First-principles data

We ran rev-vdW-DF2 on the band of the Al-O stretch of O bonded to two Al and Hf (mixed with the skeletal bend at Al bonded to six O; one mode per cell) at the reacting site after the step HfCl4 → HfCl3* + Cl* on bare α-Al2O3(0001) slab (1.4 nm² cell) (remark: the product may have lower forms) and found that its average bond length for the stretching mode is 1.793 angstrom. We ran r2SCAN+rVV10 on the band of the C-H stretch of CH2 bonded to C and N (the higher in wavenumber of 2 such; one mode per cell) at the reacting site after the step Hf(NEtMe)4 → Hf(NEtMe)3* + NEtMe* on bare α-quartz SiO2(0001), closed by siloxane bridges (1.4 nm² cell) (remark: the product may have lower forms) and found that its average bond length for the stretching mode is 1.100 angstrom and its Cartesian IFC between the bonded atoms in the bond direction is 27.7 eV/Å². We ran rev-vdW-DF2 on the band of the Si-O stretch of OH bonded to Si (mixed with the motion of the slab's own bonds; the higher in wavenumber of 2 such; 3 modes per cell) on amorphous Si2N2O with 1.7 NH2, 3.4 OH and 3.4 NH per nm² (1.2 nm² cell) (remark: one small patch, and a learned potential made the glass) and found that its average bond length for the stretching mode is 1.639 angstrom. We ran DFT (PBEsol) on the band of the antisymmetric C-H stretch of CH3 bonded to Si (6 modes per cell) at the reacting site after the step SiMe3(NMe2) → SiMe3* + NMe2* on bare Si(100), with buckled dimers (p(2×2)) (1.2 nm² cell) (remark: the product may have lower forms) and found that its average bond length for the stretching mode is 1.104 angstrom. When the band of the O-H stretch of hydrogen-bonded OH bonded to two Hf (one mode per cell) at the reacting site before the step O-H* + SiMe3Cl → O-SiMe3* + HCl on hydroxylated m-HfO2(-111) surface (OH coverage: 2.3 nm⁻² terminal, 2.3 nm⁻² bridging) (1.3 nm² cell) is calculated with rev-vdW-DF2, the average bond length for the stretching mode is 1.012 angstrom. We ran rev-vdW-DF2 on the band of the Al-N stretch of NH2 bonded to Al (mixed with the rock of NH2 bonded to Al; motion of the slab's own bonds; the higher in wavenumber of 2 such; one mode per cell) at the reacting site before the step N-H* + MoO2Cl2 → N-MoO2Cl* + HCl on (NH2 + H)/AlN(10-10) at full coverage (one NH2 atop each surface Al, one H atop each surface N) (0.9 nm² cell) and found that its average bond length for the stretching mode is 1.844 angstrom. We ran rev-vdW-DF2 on the band of the antisymmetric Mg-F stretch of F bonded to three Mg (mixed with the motion of the slab's own bonds; 15 modes per cell) on fluorinated MgO(111), with 13.1 bridging F per nm² (0.9 nm² cell) and found that its average bond length for the stretching mode is 1.972 angstrom. We ran DFT (PBEsol) on the band of the C-H stretch of CH3 bonded to N (mixed with the symmetric C-H stretch of CH3 bonded to N; the 3rd highest in wavenumber of 3 such; 2 modes per cell) at the reacting site after the step N-H* + HfCp(NMe2)3 → N-Hf(C5H5)(NMe2)2* + HNMe2 on β-Si3N4(0001) with NH2 and NH coverages of 6.0 and 6.0 nm⁻² (1.5 nm² cell) (remark: the product may have lower forms) and found that its average bond length for the stretching mode is 1.114 angstrom. We ran DFT (PBEsol) on the band of the Ge-H stretch of GeH bonded to Ge and two Si (one mode per cell) at the reacting site after the step Si-H* + MoO2Cl2 → Si-MoO2Cl* + HCl on hydrogen-covered (100) face of Si0.5Ge0.5 (2×1 phase, one H bound to each dimer atom) (1.2 nm² cell) (remark: one random arrangement of the alloy; the product may have lower forms) and found that its average bond length for the stretching mode is 1.544 angstrom. When the band of the C-H stretch of CH2 bonded to C and N (mixed with the symmetric C-H stretch of CH3 bonded to N; the lower in wavenumber of 2 such; one mode per cell) at the reacting site after the step O-H* + Hf(NEtMe)4 → O-Hf(NEtMe)3* + HNEtMe on Ge(100)-(2×1) with coadsorbed OH and H (one pair per dimer, all OH along one edge of the dimer row) (1.3 nm² cell) is calculated with rev-vdW-DF2 (remark: the product may have lower forms), the average bond length for the stretching mode is 1.112 angstrom. We ran r2SCAN+rVV10 on the band of the O-H stretch of OH bonded to three Zn (one mode per cell) at the reacting site after the step O-H* + SiMe3(NMe2) → O-SiMe3* + HNMe2 on hydroxylated wurtzite ZnO(0001) surface at a bridging OH coverage of 5.6 nm⁻² (1.1 nm² cell) (remark: the slab has an unscreened polarization field; the product may have lower forms) and found that its average bond length for the stretching mode is 0.961 angstrom and its Cartesian IFC between the bonded atoms in the bond direction is 50.0 eV/Å². When the band of the O-H stretch of OH bonded to two Zr (the higher in wavenumber of 2 such; one mode per cell) at the reacting site after the step O-H* + HfCl4 → O-HfCl3* + HCl on hydroxylated monoclinic ZrO2(-111), with 4.5 bridging OH per nm² (1.3 nm² cell) is calculated with r2SCAN+rVV10 (remark: the product may have lower forms), the average bond length for the stretching mode is 0.964 angstrom and the Cartesian IFC between the bonded atoms in the bond direction is 48.4 eV/Å².